First-principles data

Crystal; Space group; Functional; Result
VFePt2; P4/mmm; DFT (r2SCAN); "shortest Fe–Pt bond length 2.71 Å; shortest V–Pt bond length 2.71 Å"
orthorhombic CuNbS3; Pnma; DFT (r2SCAN); "shortest Cu–S bond length 2.26 Å; shortest Nb–S bond length 2.29 Å"
monoclinic Ag2SnAsTe4; P2/m; r2SCAN+rVV10; "shortest Ag–Te bond length 2.92 Å; shortest As–Te bond length 2.95 Å; shortest Sn–Te bond length 3.02 Å"
orthorhombic La3Au; Pnma; DFT (r2SCAN); shortest La–Au bond length 3.08 Å
ZnGa4Al4; I4/mmm; DFT (r2SCAN); "shortest Zn–Ga bond length 2.80 Å; shortest Ga–Al bond length 2.81 Å"
ScMnSb2; P4/nmm; DFT (r2SCAN); "shortest Mn–Sb bond length 2.80 Å; shortest Sb–Sb bond length 2.96 Å; shortest Sc–Sb bond length 3.11 Å"
ScPtZnAl; F-43m; DFT (r2SCAN); "shortest Pt–Al bond length 2.74 Å; shortest Sc–Pt bond length 2.74 Å; shortest Sc–Zn bond length 2.74 Å"
CrGeTe3; Cmc21; r2SCAN+rVV10; "shortest Ge–Te bond length 2.70 Å; shortest Cr–Te bond length 2.72 Å"
Ca2NiSbO6; P21/m; r2SCAN+U; "shortest Sb–O bond length 1.95 Å; shortest Ni–O bond length 1.97 Å; shortest Ca–O bond length 2.30 Å"
triclinic C26H20Eu2N4O18; P-1; r2SCAN+rVV10; "shortest H–O bond length 0.98 Å; shortest H–C bond length 1.08 Å; shortest C–O bond length 1.25 Å; shortest N–O bond length 1.30 Å; shortest C–C bond length 1.38 Å; shortest Eu–O bond length 2.36 Å"
TlMgFe2Cl8; P-1; r2SCAN+U+rVV10; "shortest Fe–Cl bond length 2.22 Å; shortest Mg–Cl bond length 2.50 Å; shortest Tl–Cl bond length 3.53 Å"
monoclinic Cs2Mg2Te2Se; C2/m; r2SCAN+rVV10; "shortest Mg–Se bond length 2.48 Å; shortest Mg–Te bond length 2.84 Å; shortest Cs–Se bond length 3.53 Å"
tetragonal Ta3NbMn2; P4/mmm; DFT (r2SCAN); "shortest Ta–Mn bond length 2.66 Å; shortest Ta–Nb bond length 2.85 Å"
monoclinic Cd3AsI3; Pm; r2SCAN+rVV10; "shortest Cd–As bond length 2.54 Å; shortest Cd–I bond length 2.81 Å"
hexagonal SrHg3; P6_3/mmc; DFT (r2SCAN); "shortest Hg–Hg bond length 3.18 Å; shortest Sr–Hg bond length 3.36 Å"
trigonal Tl2Ni3PtSe6; P-3m1; DFT (r2SCAN); "shortest Ni–Se bond length 2.34 Å; shortest Pt–Se bond length 2.51 Å; shortest Tl–Ni bond length 2.90 Å"
monoclinic Li2Pd3Ag4; C2/m; DFT (r2SCAN); "shortest Li–Pd bond length 2.70 Å; shortest Li–Ag bond length 2.77 Å; shortest Pd–Ag bond length 2.77 Å"
HfPt5Si; P4/mmm; DFT (r2SCAN); "shortest Pt–Si bond length 2.47 Å; shortest Hf–Pt bond length 2.83 Å"
monoclinic Li3Ni2PdO6; C2/m; r2SCAN+U; "shortest Ni–O bond length 1.99 Å; shortest Pd–O bond length 2.00 Å; shortest Li–O bond length 2.10 Å"
orthorhombic Sr3Au3Zn8; Immm; DFT (r2SCAN); "shortest Au–Zn bond length 2.61 Å; shortest Zn–Zn bond length 2.64 Å; shortest Sr–Zn bond length 3.16 Å"
triclinic C18H15Cl3CoN2; P-1; r2SCAN+rVV10; "shortest N–H bond length 1.02 Å; shortest H–C bond length 1.08 Å; shortest N–C bond length 1.33 Å; shortest C–C bond length 1.37 Å; shortest N–Co bond length 2.02 Å; shortest Co–Cl bond length 2.23 Å"
orthorhombic AsF3; Pna2_1; r2SCAN+rVV10; shortest As–F bond length 1.75 Å
orthorhombic KCeAuSe3; Cmcm; r2SCAN+rVV10; "shortest Au–Se bond length 2.55 Å; shortest Ce–Se bond length 2.89 Å; shortest K–Se bond length 3.30 Å"
monoclinic Sr2CeMnO6; P2_1/c; r2SCAN+U; "shortest Mn–O bond length 1.92 Å; shortest Ce–O bond length 2.21 Å; shortest Sr–O bond length 2.56 Å"